Si(111), with one OH on each top Si atom, etch step (*Si)3Si(OH) + HBr(g) → (*Si)3SiBr + H2O(g) (HBr replacing OH), 1.15 nm² cell; r2SCAN+rVV10; length of the newly formed Si–Br bond in the product: 2.28 Å